W substituting for Ni at the coincidence interface of NiAl(110) with two sheets of graphene, most stable site, one solute atom per 1.04 nm², matched at 9:20 surface cells, rotated by 30°, graphene strained by 0.8% and -1.2%
functional: r²SCAN+rVV10
remark: an idealized interface, with no sites tried inside the graphene
shortest W-Al distance from the solute: 2.58 Å
shortest W-Ni distance from the solute: 2.86 Å
shortest W-C distance from the solute: 3.52 Å
Bader charge of the W solute: -2.25 e
Voronoi volume of the W solute: 17.1 Å³

tungsten substituting for aluminum at the coincidence interface of Al₃Sc(111) with two graphene layers, most stable site, one solute atom per 0.87 nm², matched at 3:16 surface cells, rotated by 30°, graphene strained by 1.8% and 1.8%
functional: r²SCAN+rVV10
remark: an idealized interface, with no sites tried inside the graphene
shortest W-Al distance from the solute: 2.80 Å
shortest W-Sc distance from the solute: 2.86 Å
Bader charge of the W solute: -1.92 e
Voronoi volume of the W solute: 16.3 Å³